Computed values

GaAl5Sb2As4 (Pmm2)
functional: r2SCAN meta-GGA
average distance d_avg from Sb to the 4 nearest atoms: 2.640 Å

Al3As3GaSb (Amm2, no. 38)
functional: r2SCAN meta-GGA
average distance d_avg from Sb to the 4 nearest atoms: 2.600 Å